DFT results

## Bi3La2Ca (Immm, #71)
r2SCAN+rVV10 results
Fermi-level density of states g(EF) in the presence of SOC: 0.44 per eV per atom

## C12H16INO2S (P21, #4)
r2SCAN+rVV10 shifted to the HSE06 gap results
refractive index along the b axis at 589 nm: 1.69
principal index of refraction at λ = 589 nm with vibration direction 4° from c: 1.81
refractive index at 589 nm nearly normal to the bc plane: 1.83

## C16H20Cl2NiO10 (P-1, #2)
r2SCAN+rVV10 results
elastic constant C24: 1.9 GPa
elastic constant C25: 0.3 GPa
elastic constant C26: 5.6 GPa
elastic constant C34: 1.1 GPa
elastic constant C35: -11.9 GPa
elastic constant C36: 2.4 GPa

## Ru2LiB2 (P4/mbm, #127)
DFT-r2SCAN results
Ru 4d partial density of states at the Fermi level per eV per Ru atom: 0.89
B 2p partial density of states at the Fermi level per eV per B atom: 0.068

## SnK4GeSe6 (P1, #1)
r2SCAN+rVV10 results
energy above the ground-state hull: 6 meV per atom
E_coh: 3.31 eV atom⁻¹
crystal density: 3.59 g/cc
formation energy with SOC: -1.024 eV atom⁻¹

## Ga4RuCa (Pmma, #51)
DFT-r2SCAN results
mean net atomic charge of Ca from Bader analysis: 1.36 e
mean net atomic charge of Ru from Bader analysis: -1.04 e
mean net atomic charge of Ga from Bader analysis: -0.08 e

## L12 Ru3Nb
DFT-r2SCAN results
ħω_p (intraband, unscreened): 8.07 eV
lowest plasmon energy: 10.27 eV
LSPR quality factor −ε′/ε″ (λ = 633 nm): 0.02
solar absorptance at zero transmittance: 28 %
visible light transmittance of a 10 nm film: 12 %
average interband ε₂ between 800 and 2500 nm: 52

## PdNi2Mo (P4/mmm, #123)
DFT-r2SCAN results
plasma energy ħω_p: 5.71 eV
Fermi-surface rms average of vF: 4.04 ×10⁵ m/s
electrical resistivity times electron MFP: 6.87 ×10⁻¹⁶ Ω m²
smallest intraband plasma frequency: 4.81 eV
largest principal plasma frequency: 6.10 eV
best-axis ρλ: 6.07 ×10⁻¹⁶ Ω m²